## Ir in place of one Al atom 4.1 Å below the Al/Co-terminated CoAl(110) surface
r²SCAN+rVV10 on rescaled rev-vdW-DF2 geometries results
remark: the same calculation in rev-vdW-DF2 missed its lab check on pure metals; the slab may have a lower magnetic state
substitution energy (Ir taken from solid Ir, Al returned to solid Al): 2.69 eV

## Si(110) with one H bonded to every outermost Si atom, etch step (*Si)(*SiH)2Si(OH) + OH(g) → Si-O-Si, with the radical bridging the two atoms whose bond has parted (OH• breaking the Si-Si chain bond), periodic surface cell, 1.25 nm² in area
r²SCAN+rVV10 results
zero-point correction to the reaction energy (from the separated reactants to the product): 0.15 eV

## Mn diffusion along the Σ11 (113)[1-10] symmetric tilt grain boundary in fcc Rh
PBEsol results
remark: the same calculation in r2SCAN missed its lab check
energy of the substitutional Mn above the most stable state of Mn there: 0.00 eV
energy of the pair of substitutional Mn and a vacancy on Rh sites above the most stable state of Mn there: 1.76 eV
energy of the Mn interstitial or interstitialcy above the most stable state of Mn there: 2.41 eV

## Mo substituting for Co at the Σ5 (310)[001] symmetric tilt grain boundary in fluorite CoSi2, substituting on the most open Co site, one solute atom per 0.89 nm²
r2SCAN results
remark: not checked against measurements; it has split into two defects; the solute relaxes over 1 Å off that site
segregation energy from its most stable form, off the lattice sites beside an empty Co site, in bulk CoSi2 (negative if bound): -2.52 eV

## β-Ga2O3 [C2/m], Hf on Ga's site next to Mg on Ga's site, charge +1, spin 1/2, on the Ga site with 6 O at a mean 2.00 Å and the Ga site with 6 O at a mean 2.00 Å, about C1 symmetry, nucleus: Ga with 4 O at 1.81 to 1.92 Å, 1.92 Å from the atom with the most spin
DD-PBE0 on HSE06 geometries results
quadrupole coupling eQVzz/h of ⁶⁹Ga: 34.6 MHz
net spin on the atom (in its Voronoi cell): -0.005 electrons

## single C atom inserted into amorphous Ti$_{35}$Al$_{15}$N$_{50}$, one cell, TS of the lowest-barrier percolation pathway, neighbors N–1.81 Å, Ti–2.00/2.02/2.06/2.19/2.24 Å, ZPE neglected
r2SCAN results
remark: not checked against measurements; a site's energy may be too low, if the glass itself settled; a most stable site has a host atom moved to another place, and a lower one may have been missed; an unconverged hop may be higher; for H in metallic glasses such barriers are mostly above the measured ones; a learned potential made the glass
activation energy of diffusion: 3.66 eV

## conversion of surface-bound SiH$_{4}$ to surface-bound SiH$_{3}$ and one H adatom on Ir(111) with acac preadsorbed at an areal density of 1.9 nm⁻², 1.61 nm² cell, acac: acetylacetonate
rev-vdW-DF2 results
remark: this method missed its lab check on clean surfaces' barriers; a bond is so stretched that an adsorbate may be little more than its pieces; the path may rise further; only an estimate, as no saddle converged
reverse activation barrier from the separately adsorbed products: 2.51 eV

## C [Fd-3m], Mg on C's site next to O on C's site, charge +2, spin 1, about C3v symmetry, nucleus: O with 3 C at 1.58 Å and 1 Mg at 1.77 Å, part of the defect, 3.03 Å from the atom with the most spin
PBEsol on HSE06 geometries results
isotropic ¹⁷O hyperfine coupling a: 7.09 MHz
axial ¹⁷O hyperfine coupling b (A∥ = a + 2b): 0.17 MHz
quadrupole coupling eQVzz/h of ¹⁷O: 11.5 MHz
net spin on the atom (in its Voronoi cell): 0.004 electrons

## AlN [P6$_{3}$mc], periodically ordered alloy containing 1 B_Al per 8 Al lattice sites, WZ structure, P3m1 Al$_{7}$BN$_{8}$ cell, charge state q = 0, tension ∥ [0001], other σ$_{ij}$ = 0
PBEsol results
remark: the structure may change to another form before the highest stress
true tensile stress (at 12.8% tensile strain): 24.3 GPa
true tensile stress (at 15.3% tensile strain): 27.0 GPa
true tensile stress (at 17.8% tensile strain): 30.9 GPa
true tensile stress (at 20.3% tensile strain): 33.2 GPa
true tensile stress (at 21.2% tensile strain): 33.2 GPa

## zircon-type ZrSiO$_{4}$, substitutional N impurity at the O site adjacent to a substitutional La impurity at the Zr site, ground-state configuration in each charge state
HSE06 results
remark: the spin is unsure; the pair may not be bound; the supercell may bias an open shell's anisotropy; not checked against measurements
transition level above the valence band top at a hydrostatic volume change of -1.5% (0/-1): 2.065 eV
transition level above the valence band top at a hydrostatic volume change of +1.5% (0/-1): 2.063 eV
transition level above the valence band top at -2% biaxial strain in the (001) plane (0/-1): 2.032 eV
transition level above the valence band top at +2% biaxial strain in the (001) plane (0/-1): 2.084 eV
transition level above the valence band top at -1% strain under uniaxial stress along [100] in the most favourable orientation (0/-1): 2.072 eV
transition level above the valence band top at +1% strain under uniaxial stress along [100] in the most favourable orientation (0/-1): 2.086 eV

## Ti on Mo's site in free-standing monolayer MoS2 (2H) under 2% biaxial compression
r²SCAN+rVV10 results
remark: not checked against measurements
formation energy when neutral (from hcp Ti and bcc Mo): 0.05 eV

## reactant complex (RC) for the ligand-exchange reaction TiH$_{3}$F + BH$_{3}$ → TiH$_{4}$ + BH$_{2}$F in the gas phase, singlet spin state
PW6B95-D3(BJ)//ωB97X-D3(BJ) results
remark: not checked against measurements
enthalpy at 298 K relative to the separated reactants: -241.1 kJ/mol

## oxygen vacancy with incorporated hydrogen near the interface between amorphous Al$_{2}$O$_{3}$ and the amorphous InGaZnO$_{4}$ beneath it, 0.4 Å into the a-Al$_{2}$O$_{3}$ from interface 2
r2SCAN results
remark: one site in one model; one charge is only metastable; the passivant doesn't stay bonded at the defect; the defect moves or rebonds away from this site; includes a wider rearrangement of the stack; an unsure charge correction; its depth differs with its charge; the same calculation in HSE06 missed its lab check
transition level above valence band of amorphous InGaZnO4 (+3/+2): 4.00 eV
transition level above valence band of amorphous InGaZnO4 (+3/+1): 2.65 eV

## Cl-terminated Ge(001)-(2×1) except at the reaction site, reaction SnCl4(g) → SnCl3* + Cl* (dissociative adsorption) at the two atoms of one dimer (bare Ge and bare Ge), slab model with a 2.56 nm² lateral cell
transition-state theory on rev-vdW-DF2//r²SCAN+rVV10 results
remark: r2SCAN+rVV10 missed its lab check on barriers
log10 of the rate of crossing the barrier in s⁻¹ (from the gas at 1 Torr, per free site, 300 °C): 4.1
log10 of the rate of crossing the barrier in s⁻¹ (from the gas at 1 Torr, per free site, 400 °C): 3.7
log10 of the rate of crossing the barrier in s⁻¹ (from the gas at 1 Torr, per free site, 500 °C): 3.4
log10 of the rate constant of crossing the barrier in s⁻¹ (from the adsorbed state, 300 °C): 10.5
log10 of the rate constant of crossing the barrier in s⁻¹ (from the adsorbed state, 400 °C): 10.7
log10 of the rate constant of crossing the barrier in s⁻¹ (from the adsorbed state, 500 °C): 10.9

## bare WC(0001), ending in W, ordered monolayer of the carboxylic acid C7H6O2 (R-COOH → RCOO* + ½ H2, R = phenyl)
BEEF-vdW on rev-vdW-DF2 geometries results
remark: not checked against measurements; a small difference, which magnifies errors; at one density or more, a carboxylate has bent over, and binds through its carbon too; at one density or more, a ring has leant over, and binds through its carbons
reaction energy per added molecule (on going from 3.42 to 3.90 per nm², negative if favourable): -3.1 eV
reaction energy per added molecule (on going from 3.90 to 4.55 per nm², negative if favourable): -2.0 eV

## wurtzite AlN with Zn on 16.7% of the cation sites and Ti on 16.7% of the cation sites, (0001) film at +1% biaxial strain, one quasi-random Al32Zn8Ti8N48 cell, uniform polarization reversal through the layered hexagonal structure
PBEsol results
remark: the same calculation in r2SCAN+rVV10 missed its lab check; real films switch at far lower fields
intrinsic coercive field from the path's steepest slope (forward): 21.5 MV/cm
intrinsic coercive field from the path's steepest slope (backward): 20.8 MV/cm

## a-InGaO (In:Ga = 1:5), O atom (bonded to 3 Ga; 2.04 Å from the defect) at an O vacancy (charge +2; the missing O was bonded to 3 Ga; nearest metals Ga at 2.1 Å, Ga at 2.4 Å, Ga at 3.0 Å, Ga at 3.1 Å and Ga at 3.6 Å)
LAK on r²SCAN geometries results
remark: such values missed their lab check; a learned potential made the glass; includes a lasting rearrangement of the glass
quadrupole coupling C_Q of ¹⁷O: 6.03 MHz

## gaseous SiH2FCl, name: chlorofluorosilane
G0W0@ωB97X-D3(BJ)//ωB97X-D3(BJ) results
remark: not checked against measurements
binding energy of occupied level 7 (counted from the highest, with levels of like energy grouped): 25.9 eV
binding energy of occupied level 8 (counted from the highest, with levels of like energy grouped): 37.7 eV

## the reaction SiH2Cl2* → SiH2Cl* + Cl* on Si-terminated Mo3Si(110) precovered with 5.9 I per nm², 1.35 nm² cell
rev-vdW-DF2 results
remark: this method missed its lab check on clean surfaces' barriers; the saddle has no imaginary mode on a rigid slab; the layer rearranges into a higher form than its reference, and a lower one may exist; DFT didn't follow the whole path; it binds differently on the clean surface
energy of the transition state less that on the clean surface, both relative to the gas: 2.84 eV

## a Si dangling bond (backed by two O and one Si) with added OH near the interface of SiO2 on Si(111), 1.4 Å into the amorphous SiO2 from interface 1
HSE06 results
remark: one site in one model
net spin moment (charge state 0): 0.00 μB

## electron-impact ion-pair formation from gas-phase MoF$_{5}$(NiPr$_{2}$) yielding MoF$_{5}$⁻ and rearranged NiPr$_{2}$⁺
r²SCAN-D4//ωB97X-D3(BJ) results
remark: not checked against measurements
thermochemical threshold energy at 0 K: 4.04 eV

## interstitial-type C defect near the boundary of non-crystalline HfO$_{2}$ on non-crystalline InGaZn$_{4}$O$_{7}$, 1.1 Å into the amorphous InGaZn4O7 from interface 2, bonded to 3 O at charge +4, bonded to 1 In + 2 O at charge 0
HSE06 results
remark: one site in one model; its depth differs with its charge
net spin moment (charge state +2): 0.00 μB
length of the C atom's shortest bond, to O (charge state +2): 1.244 Å
intrinsic atomic orbital (IAO) charge of the C atom (charge state +2): 0.11 e

## amorphous In-Zn oxide (In:Zn = 1:5), O atom (bonded to 3 Zn; to 4 Zn without the defect; 2.99 Å from the defect) at an O vacancy holding one H (charge -1; as H on metal; the missing O was bonded to 4 Zn; nearest metals Zn at 1.9 Å, Zn at 1.9 Å, Zn at 2.0 Å, Zn at 2.5 Å and In at 3.0 Å)
HSE06 on r²SCAN geometries results
remark: such values missed their lab check; a learned potential made the glass; it may ionize in a larger cell; metals trap two of the electrons, and in HSE06 such forms are almost never as stable as charge +1
quadrupole coupling C_Q of ¹⁷O: 2.03 MHz

## β-Si$_{3}$N$_{4}$, substitutional Hf impurity at the Si site adjacent to a substitutional Ge impurity at the Si site, charge -1, spin 1/2, about C1 symmetry, nucleus: Ge with 4 N at 1.79 to 1.83 Å, part of the defect, 3.33 Å from the atom with the most spin
PBEsol on HSE06 geometries results
remark: this charge is never the stable one; the isotropic part lacks core polarization
isotropic ⁷³Ge hyperfine coupling a: -1.04 MHz
axial ⁷³Ge hyperfine coupling b (A∥ = a + 2b): -0.16 MHz

## second transition state of Ga-As bond breaking during aqueous etching of GaAs with HF (modeled by the Ga(OH)$_{2}$(H$_{2}$O)-AsH$_{2}$ cluster), 2 further explicit waters, etchant at 1 mol/L, a path on which the metal first binds the new group; at this point: 3 H transfers
B3LYP-D4/C-PCM results
Ga-As distance (bond to the leaving group): 2.436 Å
magnitude of the imaginary frequency: 1091 cm-1

## alpha-Al$_{2}$O$_{3}$ [R$\bar{3}$c], substitutional Bi impurity at the Al site, overall spin moment 0 μB when the defect charge is 0, 1 μB when it is -1
HISS + one-dimensional multiphonon theory with HSE06 coupling results
remark: depends on where the coupling is taken; such values missed their lab check badly, and real capture can be far faster
direct multiphonon capture cross-section at 300 K (electron capture at charge 0): 1.5e-17 cm²

## reaction Ni(acac)2* → Ni(acac)* + acac* on Al/Ni-terminated NiAl(110) precovered with 3.0 C2H5 per nm², 1.64 nm² cell, acac: acetylacetonate
RPBE//rev-vdW-DF2 results
remark: the path may rise further; only an estimate, as no saddle converged
energy of the transition state relative to the gas-phase reactant: 1.18 eV

## rutile SnO$_{2}$ [P4$_{2}$/mnm], substitutional Co impurity at the Sn site, defect conc. 1E20/cm³, zero charge, 1 unpaired e⁻, directional avg.
HSE06 (partly with r²SCAN force constants) + T-matrix and Boltzmann transport results
remark: the same calculation in r2SCAN missed its lab check; leaves out scattering by the defect's spin or reorientation
lattice thermal conductivity at 200 K: 62.6 W/(m K)
lattice thermal conductivity at 400 K: 29.5 W/(m K)
lattice thermal conductivity at 600 K: 19.3 W/(m K)

## a-InGaO (In:Ga = 1:1), O atom (of a hydroxyl; neighbours Ga at 1.88 Å (which has 4 O), In at 2.12 Å (6 O); H at 0.994 Å; 0.99 Å from the defect) at interstitial H (charge +1; as a hydroxyl; nearest metals Ga at 2.5 Å, In at 2.7 Å, In at 2.7 Å, Ga at 2.8 Å and In at 3.1 Å)
LAK with a full core hole on r²SCAN geometries results
remark: such values missed their lab check; a learned potential made the glass
shift of the onset of the O K-edge absorption (relative to the same atom without the defect): 1.92 eV
shift of the centroid of the O K-edge absorption (relative to the same atom without the defect): 1.24 eV

## amorphous multicomponent oxide with In, Ga and Zn cations in a mole ratio of 2:1:3, O atom (bonded to 3 In and 1 Zn at 2.00 to 2.27 Å), sample 3, generated by quenching, no defect introduced
r²SCAN with semicore states results
remark: such values missed their lab check; a learned potential made the glass
quadrupole coupling C_Q of ¹⁷O: 4.22 MHz

## HfZrO$_{4}$ [Pc], substitutional Sc impurity at the Hf site adjacent to a substitutional C impurity at the O site, polar orthorhombic phase, Hf and Zr in alternate (001) planes, charge 0, spin 1/2, on the O site with 2 Hf and 1 Zr at a mean 2.11 Å, about C1 symmetry, nucleus: O with 2 Zr at 2.12 to 2.25 Å, 1 Sc at 2.14 Å and 1 Hf at 2.21 Å, 2.75 Å from the atom with the most spin
HSE06 results
remark: this charge is never the stable one
net p spin on the atom (in its PAW sphere): 0.022 electrons

## lone Y ad-atom on Ru(0001)
transition-state theory on r²SCAN+rVV10 results
remark: this method missed its lab check on barriers; the program warned about an electronic state
rate per path of hopping in the easiest direction (25 °C): 8.2e+08 s⁻¹
rate per path of hopping in the easiest direction (100 °C): 3.9e+09 s⁻¹
rate per path of hopping in the easiest direction (250 °C): 2.3e+10 s⁻¹
rate per path of hopping in the easiest direction (400 °C): 6.1e+10 s⁻¹